First-principles data

Formula & Space group & System & Method & Remark & Result \\
\hline
La4Sc & #166 & under 2 GPa pressure & OFR2 & - & DOS within ~0.2 eV of E_F 1.571 states/eV per atom \\
TaRh & P21/m & - & LDA & doubtful: it includes the strain energy of another functional's geometry & enthalpy of formation -0.47 eV per atom \\
Nb5Cu & #123 & - & PET-OMat-S (machine-learned potential) & without LO-TO splitting & ω_max(Γ) 220 1/cm \\
La2Cu & #166 & - & GGA-PBEsol & - & lowest optical phonon frequency at Γ (imaginary shown as negative) 49.95 1/cm \\
ordered W0.5Mo0.5S1.5Te0.5 & #156 & - & HSE06+D3(BJ) & - & V/N 18.1 Å³/atom \\
Nb3Ti2Mo4 & #164 & in the Nb3W2Mo4 lattice & GGA-PBEsol & - & computed VBM–CBM gap 0.00 eV \\
ordered HgS0.2Se0.2Te0.6 & #160 & +2% uniaxial deformation along [0001] & HSE12 & - & computed VBM–CBM gap 0.00 eV \\
InAuAs2 & #10 & - & HSE03 & doubtful & average Fermi velocity 6.883 10⁵ m/s \\
SrHgIn2Ge & #107 & (110) biaxial strain, ε = -1.6% & GGA-PBEsol & without LO-TO splitting & ω_max(Γ) 198 1/cm \\
Zr3IrAu2Zn3 & #189 & - & r²SCAN & - & phonon-limited basal-plane resistivity at 300 K 90.26 micro-ohm cm; phonon-induced electrical resistivity in the c direction at 300 K 28.30 micro-ohm cm; electron-phonon mass enhancement parameter λ 0.427; electronic MFP λ_e (T = 300 K) 5.630 nm \\
Mg2BeHgZn2Te6 & C2 & +6.75% shear strain between [100] and [010] & GGA-PBEsol & - & E_strained − E_unstrained 9.420 meV/atom; shear stress 1.526 GPa \\
ordered CsIn0.5Ga0.5H2 & #38 & - & LDA & - & enthalpy of formation -0.29 eV per atom \\
CsVI6 & #12 & - & N12-SX & - & computed VBM–CBM gap 0.00 eV \\
Ge6SSeTe4 & #156 & biaxially strained by -3% in the (0001) plane, cell otherwise fixed & LDA & - & computed VBM–CBM gap 0.00 eV \\
Y3Sc2GaN6 & #12 & - & r²SCAN & - & direction-averaged hole mass m_h (harmonic mean) 0.430 mₑ \\
Cu5Ge & R32 & - & HSE & without LO-TO splitting & ω_max(Γ) 227 1/cm \\